DFT results

1. Al3W4Hf2C3 [C2/c, monoclinic]: r2SCAN mean Bader effective charge QB of Hf 1.60 e, mean Bader effective charge QB of W -0.21 e, mean Bader effective charge QB of Al 0.95 e, mean Bader effective charge QB of C -1.74 e
2. K2CeN6O18 [P2_1/c, monoclinic]: r2SCAN mean Bader effective charge QB of K 0.92 e, mean Bader effective charge QB of Ce 2.43 e, mean Bader effective charge QB of N 0.91 e, mean Bader effective charge QB of O -0.54 e